Calculated properties

With r2SCAN, we obtain for an O vacancy holding one H (charge 0; as H on metal; the missing O was bonded to 3 Ga; nearest metals Ga at 1.6 Å, Ga at 1.7 Å, Ga at 2.3 Å, Ga at 3.3 Å and Ga at 3.4 Å) in amorphous oxide of Ga and Zn in the atomic ratio 5:1 (remark: not checked against measurements; a learned potential made the glass; this form is never the stable one in HSE06) a standard deviation of the complete electron paramagnetic resonance line shape from hyperfine coupling to indium, gallium and hydrogen nuclei of 102.7 mT, a second-moment width √M2 of the full In, Ga and H ESR hyperfine envelope omitting the nucleus with the largest share of M2 of 12.6 mT and a spin PR (fraction of the ~170-atom supercell) of 0.037.
With RPBE, we obtain for interstitial B at the Σ5 (310)[001] symmetric tilt grain boundary in CsCl-type RuAl (one solute atom per 0.84 nm²) (remark: not checked against measurements) a Rice-Wang strengthening energy per solute atom (positive = strengthening, negative = embrittling), solute in its most stable site on either fracture surface of -0.04 eV.
Calculations on the transition state of the gas-phase ligand exchange Rh(hfac)(CO)2 + Al(CH3)2Cl → RhCl(CO)2 + Al(hfac)(CH3)2 (singlet path; hfac: hexafluoroacetylacetonate) with ωB97X-D3(BJ) yield a r(Al–O) for the bond being formed of 1.94 angstrom and a Mayer bond order of the incipient Al···O bond of 0.42.
Calculations on substitutional Hf on the Al site paired with substitutional Hf on the Al site in α-Al₂O₃ (charge -1, spin 1/2, about Ci symmetry, nucleus: Al with 6 O at 1.83 to 1.99 Å, 3.23 Å from the atom with the most spin, mean of 2 alike) with r²SCAN on HSE06 geometries (remark: the isotropic part lacks core polarization) yield a ²⁷Al isotropic hyperfine coupling constant of 20.6 MHz and a ²⁷Al dipolar hyperfine coupling b (A∥ = a_iso + 2b) of 0.39 MHz.
With optB86b-vdW on r²SCAN geometries, we obtain for Sb hopping between interstitial positions in Ti₂AlC (P6₃/mmc) (remark: not checked against measurements) an Em in the (001) plane of 1.39 eV, an upper bound on the 3D migration barrier of 9.01 eV and a formation energy of the highest transition state for Sb migration, referenced to bulk Sb of 1.35 eV.
Calculations on gaseous SiMe2(OEt)2 (name: diethoxydimethylsilane) with binary-encounter-Bethe (BEB) theory on G0W0 levels//ωB97X-D3(BJ) (remark: this method missed its lab check) yield a maximum total electron ionization cross section σ_max of 24.6 Å².
With r2SCAN, we obtain for substitutional Cu on the Si site in zircon-type ZrSiO₄ (remark: this charge state isn't settled) a nearest-neighbour Cu–O distance, charge state +1 of 1.77 angstrom and a distance of the Cu atom from the lattice site, charge +1 of 0.00 angstrom.
Calculations on an In atom (bonded to 5 O; 3.09 Å from the defect) at an O vacancy holding one H (charge -1; as H on metal; the missing O was bonded to 2 In and 1 Ga; nearest metals In at 1.6 Å, In at 2.1 Å, Ga at 2.4 Å, Zn at 3.6 Å and In at 3.9 Å) in a-InGaZnO (In:Ga:Zn = 10:1:1) with HSE06 on r²SCAN geometries (remark: such values missed their lab check, which had only other elements; a learned potential made the glass; it may ionize in a larger cell; metals trap two of the electrons, and in HSE06 such forms are almost never as stable as charge +1) yield a ¹¹⁵In nuclear quadrupole coupling constant (C_Q) of -277 MHz.
Calculations on Ba on Ga's site in Ga3AlP4 (P-43m) (an ordered alloy, with the pure elements as reservoirs) with r²SCAN with HSE06 band edges (remark: not converged with the cell's size; not checked against measurements) yield a formation energy ΔEf with the Fermi level at the center of the bandgap of 2.31 eV and a stable charge state q at midgap EF of -1 e.
Calculations on substitutional Co on the Hf site in HfSiO₄ (I4₁/amd) (in its lowest form at each charge) with HSE06 (remark: the supercell may bias an open shell's anisotropy; not checked against measurements) yield a Fermi level above EV at which the stable charge state changes between 0 and -1, for a hydrostatic volume change of -1.5% of 0.891 eV, a Fermi level above EV at which the stable charge state changes between 0 and -1, for a hydrostatic volume change of +1.5% of 0.897 eV, a thermodynamic transition level ε(0/-1) relative to the valence band maximum under -2% biaxial strain in the (001) plane of 0.841 eV, a thermodynamic transition level ε(0/-1) relative to the valence band maximum under +2% biaxial strain in the (001) plane of 0.973 eV, a defect level E(0/-1) − Ev in the most stable orientation, uniaxially stressed along [100] to -1% strain of 0.880 eV and a defect level E(0/-1) − Ev in the most stable orientation, uniaxially stressed along [100] to +1% strain of 0.915 eV.
With PBEsol ΔSCF on r²SCAN+rVV10 geometries, we obtain for a surface Ru atom (bonded to 2 H and 9 Ru; level with the adsorbate-free surface's top heavy atom) beside reacted SiH2(NHtBu)2 (turned into C8H23N2Si (with H from the slab, on Ru)) on H_fcc/Ru(0001) at θ_H = 1 (coverage 0.63 per nm²) (remark: its lab check passed, but had no case like this; other products may be lower) a Ru 3d5/2 BE (vs. EF, one-point calibration to experiment) of 279.67 eV and a ΔEB(Ru 3d5/2) relative to the substrate line of -0.33 eV.
With LAK on r²SCAN geometries, we obtain for an O atom (bonded to 3 Ga; 2.78 Å from the defect) at an O vacancy holding two H (charge +2; as one H on metal and a hydroxyl; the missing O was bonded to 3 Ga; nearest metals Ga at 1.9 Å, Ga at 2.3 Å, Ga at 2.5 Å, Ga at 2.7 Å and Ga at 2.9 Å) in amorphous Ga₂O₃ (remark: such values missed their lab check; a learned potential made the glass) a ¹⁷O C_Q of 3.42 MHz.